{"compound": "ZrO2(-111) (monoclinic, clean surface)", "system": "ordered monolayer of the amine C8H19N (R-NH2 → RNH2*, R = octyl)", "method": "optB88-vdW on rev-vdW-DF2 geometries", "remark": "not checked against measurements; a small difference, which magnifies errors", "reaction energy per added molecule (on going from 2.25 to 4.51 per nm², negative if favourable) [eV]": -1.5}
{"compound": "SrPd4B", "space_group": "Pnma", "system": "at the r2SCAN equilibrium geometry, lattice constants ordered b < a < c", "method": "r2SCAN+SOC", "product ρλ of resistivity and mean free path (constant mean free path, along a) [×10⁻¹⁶ Ω m²]": 15.9, "product ρλ of resistivity and mean free path (constant mean free path, along b) [×10⁻¹⁶ Ω m²]": 28.4, "product ρλ of resistivity and mean free path (constant mean free path, along c) [×10⁻¹⁶ Ω m²]": 42.3, "product ρλ of resistivity and mean free path (constant mean free path, from the conductivity's mean over directions) [×10⁻¹⁶ Ω m²]": 24.7}
{"compound": "low-density amorphous structure of InGaZnO4 at 5.24 grams per cubic centimetre", "system": "Zn atom (bonded to 4 O at 1.91 to 2.08 Å), melt-quench model no. 1, without defects", "method": "HSE06 on r2SCAN geometries", "remark": "such values missed their lab check; a learned potential made the glass", "quadrupole coupling C_Q of ⁶⁷Zn [MHz]": 25.1}
{"compound": "amorphous In-Ga-Zn oxide (In:Ga:Zn = 1:3:6)", "system": "Zn atom (neighbours O at 1.95, 1.98, 2.05 and 2.07 Å; nearest metal In at 3.11 Å), defect-free, quenched sample 3", "method": "r²SCAN", "remark": "not checked against measurements; a learned potential made the glass", "initial-state Zn 1s binding-energy shift (relative to its element's mean in the defect-free film) [eV]": -0.27}
{"compound": "cadmium telluride", "space_group": "F-43m", "system": "30-degree Shockley partial, b = 1/6⟨112⟩, line direction ⟨110⟩, slip plane (111), lowest-energy core found, periodic dislocation dipole, core separation 22 Å", "method": "r²SCAN", "remark": "not checked against measurements", "smallest bond angle (at the Cd core) [degrees]": 93, "largest bond angle (at the Cd core) [degrees]": 125, "lowest change in an atom's Voronoi volume from the bulk (at the Cd core) [%]": -2.0, "highest change in an atom's Voronoi volume from the bulk (at the Cd core) [%]": 15.5}
{"compound": "vitreous SiO2", "system": "one Cl2 molecule, diffusion bottleneck of a single cell, in an Si7O7 ring, centered 2.2 Å from the closest atom of the guest-free glass, closest contact d(Cl–O) = 2.79 Å", "method": "r2SCAN on r2SCAN+rVV10 geometries", "remark": "not checked against measurements; a learned potential made the glass", "barrier to permeation (highest point of the easiest path through the glass, relative to the free gas) [eV]": 1.98, "barrier to diffusion (highest point of the easiest path through the glass, relative to the lowest site) [eV]": 1.88}
{"compound": "otherwise H-saturated 4H-SiC(000-1)", "system": "reaction BH2* → BH* + H* (decomposition of an adsorbed fragment; the group's H moves to a surface C atom that is two bonds from its site) at two neighbouring top atoms (C-BH2 and bare C), surface cell area 0.98 nm²", "method": "RPBE//r2SCAN+rVV10", "remark": "not checked against measurements", "reaction energy [eV]": 0.02}
{"compound": "bilayer of a-HfO2 on top of a-In3GaZn2O8", "system": "O atom (bonded to 1 Ga at 1.80 Å, 1 Zn at 1.95 Å and 1 In at 2.14 Å; 3.0 Å from the defect's centre; 1.7 Å into the amorphous In3GaZn2O8 from the interface) at an O vacancy with added F (charge +1; 0.6 Å into the amorphous In3GaZn2O8 from the interface) in a stack", "method": "r2SCAN ΔSCF on HSE06 geometries", "remark": "atoms' shifts narrowly missed their lab check; one small model of the interface; includes a wider rearrangement of the stack", "core-level O 1s binding-energy shift (relative to the same atom without the defect) [eV]": -0.38}
{"compound": "rutile-phase TiO2 containing 2 Al in place of Ti and 1 vacant O site per 16 formula units", "system": "lowest arrangement found, (101) film strained 50% of the way to the lattice of SnO2, space group P1, the ideal rutile cell's axes, single domain at 0 K and fixed strain", "method": "LDA", "remark": "the same calculation in r2SCAN+rVV10 missed its lab check; the rutile cell can't hold a distortion that may lower it; for one orientation of the dopants; the cell is polar, so this may be a frozen ferroelectric's response; undoped rutile TiO2 comes out much too soft", "lowest principal static permittivity": 75.6, "middle principal static permittivity": 81.4, "highest principal static permittivity": 162}
{"compound": "the gas-phase dissociative electron attachment e⁻ + InEt2Cl → InEt2 + Cl⁻", "method": "PBE0-D3(BJ)//ωB97X-D3(BJ)", "remark": "not checked against measurements", "thermochemical threshold energy at 0 K [eV]": 0.78}
{"compound": "OSG (SiCOH) with one methyl group per three Si atoms (modeled as Si30C10O55H30)", "system": "reaction Si-CH3 + HF → Si-F + CH4 of one molecule with one Si-CH3 bond, for one representative 1.84 Å Si–C bond, attacked Si coordinated by 3 O and 1 C, leaving C by 3 H and 1 Si, at 111°, 111° and 111° to the breaking bond", "method": "transition-state theory on r2SCAN+rVV10", "remark": "not checked against measurements; the glass is a bond-switching model; no tunnelling or back reaction", "log10 of the prefactor in s⁻¹ (including the zero-point term, 25 °C)": 13.2, "log10 of the rate constant in s⁻¹ (once the molecule is beside the bond, 400 °C)": -2.1, "log10 of the rate per bond in s⁻¹ (in equilibrium with the gas at 1 bar, 400 °C)": -4.6, "log10 of the prefactor in s⁻¹ (including the zero-point term, 400 °C)": 12.3, "log10 of the rate constant in s⁻¹ (once the molecule is beside the bond, 900 °C)": 3.7, "log10 of the rate per bond in s⁻¹ (in equilibrium with the gas at 1 bar, 900 °C)": -0.2}
{"compound": "C at the (11-24)[1-100] symmetric tilt grain boundary in hcp Ru", "system": "one solute atom per 0.65 nm²", "method": "RPBE", "remark": "the same calculation in r2SCAN missed its lab check", "segregation energy from an interstitial site in bulk Ru (negative if bound) (most stable site) [eV]": -1.26}
{"compound": "gaseous RuOI", "system": "name: iodooxoruthenium", "method": "ωB97M-V//ωB97X-D3(BJ)", "remark": "not checked against measurements; a ground state's spin is unsure", "adiabatic electron affinity [eV]": 2.66}
{"compound": "Pt(s) growth from the gas-phase reactants PtF6 + 3 H2 with 6 HF as the gaseous by-product", "method": "ωB97M-V with measured sublimation enthalpies", "remark": "this method missed its lab check", "reaction enthalpy at 298 K [eV]": -11.27}
{"compound": "hydrogen-passivated Si(100)-2×1 surface with a single H on every dimer atom", "system": "surface Si atom (bonded to H and 2 Si, and to Ru of the adsorbate; 0.4 Å above the adsorbate-free surface's top heavy atom) beside the adsorbed product of the step Si-H* + RuCp2 → Si-Ru(C5H5)* + CpH, 0.85 nm⁻² coverage", "method": "r2SCAN on r2SCAN+rVV10 geometries", "remark": "the product may have lower forms", "Bader charge of Si (ground state) [e]": 0.95, "Bader charge of Si (with the core hole, counting its charge) [e]": -0.34}
{"compound": "the reaction Ir(hfac)(CO)2* → Ir(hfac)(CO)* + CO* on Ir(211)", "system": "hfac: hexafluoroacetylacetonate", "method": "rev-vdW-DF2", "remark": "this method puts whole depositions too far uphill", "reaction energy (each species adsorbed separately) [eV]": -0.77}
{"compound": "Au", "space_group": "Fm-3m", "system": "interstitial H, in the lowest form on its migration path", "method": "RPBE", "remark": "the same calculation in PBEsol missed its lab check", "relaxation volume [Å³]": 5.1}
{"compound": "gas-phase ion-pair dissociation e⁻ + AsCl3 → AsCl2⁺ + Cl⁻ + e⁻", "method": "B2GP-PLYP-D3(BJ)//ωB97X-D3(BJ)", "remark": "not checked against measurements", "thermochemical threshold energy at 0 K [eV]": 8.20}
{"compound": "reaction Rh(cod)(Cp)* → Rh(cyclo[CH2CH2CHCHCH2CHCHCH])(Cp)* + H* on Rh(111) precovered with 1.3 (Cp) per nm²", "system": "1.57 nm² cell, cod: 1,5-cyclooctadiene", "method": "RPBE//rev-vdW-DF2", "remark": "any barrier to entering the layer is left out", "energy of the transition state relative to the gas-phase reactant [eV]": 1.44}
{"compound": "hafnium oxide", "space_group": "Pca21", "system": "C(O)-Mg(Hf) pair, most stable configuration of each charge state", "method": "HSE", "remark": "not checked against measurements", "relaxation volume (charge +2, Fermi level at the valence band top) [Å³]": 4.4, "relaxation volume (charge +2, Fermi level at the conduction band bottom) [Å³]": 7.2, "slope of the formation energy with tensile biaxial strain in the (001) plane (charge +2, Fermi level at the valence band top) [meV/%]": -73, "slope of the formation energy with tensile strain under uniaxial stress along [100] (charge +2, Fermi level at the valence band top) [meV/%]": -30}
{"compound": "two-atom system of uncharged Al and Cs in free space", "system": "lowest-energy state found, ratio of the interatomic potential to the unscreened nuclear repulsion", "method": "scalar-relativistic r2SCAN", "remark": "not checked against measurements", "screening function (0.6 Å apart)": 0.0463, "screening function (0.7 Å apart)": 0.0331, "screening function (0.8 Å apart)": 0.0237, "screening function (0.9 Å apart)": 0.0175, "screening function (1 Å apart)": 0.0134, "screening function (1.1 Å apart)": 0.0105}
{"compound": "fluorosilicate glass (SiOF) with 7% F (modelled as Si36F8O68)", "system": "one Kr atom, at one cell's bottleneck, in a ring of 7 Si and 7 O atoms, centred 2.02 Å from the nearest atom of the undisturbed glass, closest contact Kr to O 2.79 Å", "method": "r2SCAN+rVV10", "remark": "the glass is a bond-switching model", "length of the hop over the barrier [Å]": 5.3, "largest net move of an atom of the glass in the hop over the barrier [Å]": 0.4, "barrier of that single hop from its shallower side (at coarser settings) [eV]": 0.40, "barrier of that single hop from its deeper side (at coarser settings) [eV]": 1.53}
{"compound": "dissociation of adsorbed Al(C2H5)(acac) into adsorbed Al(C2H5) and adsorbed acac on Al/Ni-terminated NiAl(110)", "system": "acac: acetylacetonate", "method": "rev-vdW-DF2", "Al-O distance in the transition state (breaking bond) [Å]": 2.70, "magnitude of the transition state's imaginary frequency (rigid slab) [cm-1]": 115, "net Bader charge on the adsorbate in the transition state [e]": -0.11, "zero-point correction to the forward barrier [eV]": -0.05}
{"compound": "non-crystalline In–Ga–Zn oxide with [In]:[Ga]:[Zn] = 2:2:1", "system": "Ga atom (bonded to 4 O; 2.78 Å from the defect) at interstitial H (charge -1; as H on metal; nearest metals In at 1.8 Å, In at 2.0 Å, Ga at 2.8 Å, In at 3.1 Å and Zn at 3.2 Å)", "method": "LAK on r2SCAN geometries", "remark": "such values missed their lab check; a learned potential made the glass; usually not the lowest form at this charge; the sign means little, as η is near 1", "quadrupole coupling C_Q of ⁷¹Ga [MHz]": 8.5}